near-interface O vacancy complexed with 2 F atoms at o-Hf0.5Zr0.5O2(100)/a-Al2O3, d_int = 0.0 Å (in a-Al2O3, from interface #1) / HISS (remark: one site in one model; a metastable level in HSE06; includes a wider rearrangement of the stack; the same calculation in HSE06 missed its lab check) / E(+1/0) − E_v, orthorhombic Hf0.5Zr0.5O2: 1.77 eV